Computed values

monoclinic HfO₂ (space group P2₁/c), Si-Ti pair (Si_Hf–Ti_Hf), charge +1, spin 1/2, about C1 symmetry, nucleus: Hf with 7 O at 2.05 to 2.23 Å, 3.71 Å from the atom with the most spin | HSE06 (remark: a lower, rearranged state exists) | net spin on the atom (in its Voronoi cell) -0.004 electrons | net d spin on the atom (in its PAW sphere) -0.004 electrons
4H-SiC (space group P63mc), Sc on Si's site, 4H polytype, charge 0, spin 1/2, on the quasi-cubic site of Si, about Cs symmetry, nucleus: Si with 4 C at 1.86 to 1.89 Å, 4.5 Å from the atom with the most spin, mean of 2 alike | PBEsol on HSE06 geometries | net spin on the atom (in its Voronoi cell) 0.009 electrons